Simulation summary

crystal	symmetry	theory	result
Ca5MgGe2O2	Imm2	MACE-MPA-0 (machine-learned potential)	frequency of the highest optical mode at Γ in the computed cell 340.9 1/cm
Cd₂Hg₂SeTe₃	P3m1	DFT (LDA)	incompressibility 47 GPa
LaSc2In3	P4/mmm	DFT (r2SCAN)	average volume per atom 25.0 A^3/atom
LiMgBO₃	P-1	hybrid DFT (HSE06)	calculated smallest direct gap 6.915 eV